Simulation summary

SrTi(PO4)2 in C2/c
functional: r2SCAN
bulk/shear modulus ratio: 1.50
longitudinal speed of sound: 6.38 km s⁻¹
transverse sound velocity: 3.79 km s⁻¹
Debye-averaged speed of sound: 4.19 km s⁻¹
θ_Debye: 531 K
minimum lattice thermal conductivity: 1.4 W m⁻¹ K⁻¹

Th-Sn compound ThSn2 in Cmcm, No. 63
functional: r2SCAN
avg. Bader vol. (Th): 25.6 Å3
avg. Bader vol. (Sn): 30.1 Å3

C8H8Br2N2OSTe in P-1
functional: r2SCAN + spin-orbit coupling
bandgap (r2SCAN, SOC included): 1.64 eV

Sr-Rh-Ag compound Sr3RhAg2 in Pnma, No. 62
functional: r2SCAN
Rh 4d orbital occupancy per atom: 9.0
occupied Rh 4d band centre relative to EF: -1.50 eV
Ag 4d orbital occupancy per atom: 9.9
occupied Ag 4d band centre relative to EF: -4.91 eV

NO3Sr2Tc in Cmcm, No. 63
functional: r2SCAN shifted to the HSE06 gap
refractive index in the long-wavelength limit: 3.72
high-frequency dielectric constant: 13.8
Δn (long-wavelength limit): 2.845
birefringence at a wavelength of 589 nm: 2.653
photon energy hν at the 1 per micron onset of direct absorption: 1.21 eV
calculated absorption onset energy minus bandgap: 0.19 eV

Ca-Au-Ga compound CaAu2Ga2 in I4/mmm, No. 139
functional: r2SCAN
unscreened intraband plasma energy: 6.47 eV
lowest of the three principal unscreened plasma energies: 5.56 eV
first (lowest) plasmon energy: 11.82 eV
−Re(ε)/Im(ε) at a wavelength of 633 nm: 1.0
percentage of solar radiation absorbed by an opaque slab: 27 %
T_lum (film thickness 10 nm): 31 %

magnesium zirconium molybdenum oxide MgZrMoO6 in P4_2nm, No. 102
functional: r2SCAN
electron effective mass: 2.50 mₑ

C6H15Cu6NS5 in P-1
functional: r2SCAN+rVV10
distance to the convex hull: 142 meV/atom
cohesion energy: 3.94 eV per atom
D_calc: 2.84 g/cm³

stillwellite-type BGeO5Pr in P3_1, No. 144
functional: r2SCAN
elastic stiffness constant C11: 233 GPa
elastic stiffness constant C12: 95.9 GPa
elastic stiffness constant C13: 99.0 GPa
elastic stiffness constant C33: 287 GPa
elastic stiffness constant C44: 68.1 GPa
elastic stiffness constant C14: -6.1 GPa

Y2CuGa in P4/mmm
functional: r2SCAN
mean imaginary dielectric constant ε₂ due to interband transitions at wavelengths of 800 to 2500 nm: 15

YBiTe3 in P21/m
functional: r2SCAN+rVV10
avg. Bader vol. (Y): 16.4 Å3
avg. Bader vol. (Bi): 26.9 Å3
avg. Bader vol. (Te): 45.4 Å3

Li2CuSbS4 in I-42m
functional: r2SCAN
distance to the convex hull: 21 meV/atom
cohesion energy: 3.43 eV per atom
D_calc: 3.29 g/cm³
E_form (SOC): -0.748 eV per atom

BaCaCuSb2 in Cmc21
functional: r2SCAN+rVV10
Ba 5p orbital occupancy per atom: 6.0
occupied Ba 5p band centre relative to EF: -13.49 eV
Cu 3d orbital occupancy per atom: 9.8
occupied Cu 3d band centre relative to EF: -2.50 eV
Sb 5s orbital occupancy per atom: 1.8
occupied Sb 5s band centre relative to EF: -8.66 eV

Sc2ZrS in R3m
functional: r2SCAN
color coordinate L*: 76
CIELAB a*: 1
b* (CIELAB color): 4
chroma (C*ab): 4

IrPd3In4 in P4/mmm
functional: r2SCAN
plasma frequency ωp: 6.10 eV
RMS Fermi velocity: 9.19 ×10⁵ m/s
λ × ρ0: 12.8 ×10⁻¹⁶ Ω m²
smallest intraband plasma frequency: 5.88 eV
max. plasma freq.: 6.53 eV
ρλ along the most favorable axis: 12.6 ×10⁻¹⁶ Ω m²

LiLaSe2 in R-3m
functional: r2SCAN+rVV10
distance to the convex hull: 42 meV/atom
cohesion energy: 4.78 eV per atom
D_calc: 4.91 g/cm³

CeEuCr2O6 in Imm2
functional: HSE06
calculated Eg^dir: 0.36 eV

Ba-Ca-Ni compound BaCaNi in P2_1/m, No. 11
functional: r2SCAN+rVV10
remark: elastically unstable
elastic stiffness constant C46: 0.8 GPa

Sm-Ni-In compound Sm11Ni4In9 in Cmmm, No. 65
functional: r2SCAN
minimum Sm–Ni interatomic distance: 2.78 Å
minimum Ni–In interatomic distance: 2.96 Å
minimum Sm–In interatomic distance: 3.19 Å

AlCl6I in P2_1, No. 4
functional: r2SCAN+rVV10
abs(CQ) for I: 2944 MHz
highest pure quadrupole resonance frequency of iodine: 881 MHz

strontium indium phosphide Sr11InP9 in Iba2, No. 45
functional: r2SCAN+rVV10
bulk modulus K: 44 GPa

La-Pt-Ag compound La4PtAg3 in P4/mmm, No. 123
functional: r2SCAN
wavelength of the reflectance dip: 610 nm
R_min at the reflectivity dip: 45 %

C20H10F2N2O2 in P-1
functional: r2SCAN+rVV10
elastic stiffness constant C44: 11.5 GPa
elastic stiffness constant C55: 6.6 GPa
elastic stiffness constant C66: 3.7 GPa
elastic stiffness constant C14: -0.5 GPa
elastic stiffness constant C15: 2.4 GPa
elastic stiffness constant C16: 0.4 GPa

V-Ni-Ir compound VNiIr6 in Fmmm, No. 69
functional: r2SCAN
formation energy per atom: -0.19 eV per atom